First-principles data

Crystal, Theory, "d-band center εd (top-layer Os, vs. EF) [eV]"
Os(0001) single-crystal surface, r²SCAN+rVV10, -1.70